Calculated properties

Co2Cu2Ni (P-1) (P-1 order with 50% unlike pairs) was studied in GGA-PBEsol, where its net spin moment equals 0.72 μ_B/atom.
tetragonal Ta2CrCu (P4/mmm, tetragonal) was studied in HISS (remark: without LO-TO splitting), where its highest optical phonon frequency at Γ equals 301 cm-1.
tetragonal TiZrBi (P4/nmm, tetragonal) (same cell size and shape as ScZrBi) was studied in PBEsol+U, where its theoretical band gap Eg equals 0.00 eV.
trigonal Ta3Mn8Zn (P3m1, trigonal) was studied in MACE-MPA-0 (machine-learned potential), where its heat of formation equals -0.20 eV atom⁻¹.